Calculated properties

Compound & Case & Theory & Remark & Work function shift relative to the uncoated surface [eV] \\
\hline
bare Cu(100) & ordered monolayer of the phosphonic acid C8H19O3P (R-PO(OH)2 → RPO3H* + ½ H2, R = octyl), 5.26 molecules per nm², 2 per cell & r²SCAN+rVV10 on rev-vdW-DF2 geometries & this kind of calculation missed its lab check; such changes were mostly too negative; a proton has passed between the heads, so the equation gives their average form & -0.91 \\